Simulation summary

r2SCAN meta-GGA run on am-InGaZnO4, In atom (bonded to 5 O; 2.67 Å from the defect) at interstitial H (charge +1; as a hydroxyl; nearest metals Zn at 2.2 Å, In at 2.5 Å, In at 2.6 Å, Ga at 2.6 Å and In at 2.7 Å) (remark: not checked against measurements; a learned potential made the glass; without the cell's charged background, about 0.2 eV higher per unit of positive charge; with the core hole its sign may differ) finished: initial-state In 1s binding-energy shift (relative to its element's mean in the defect-free film) = 0.30 eV, initial-state In 1s binding-energy shift (relative to the same atom without the defect) = 0.23 eV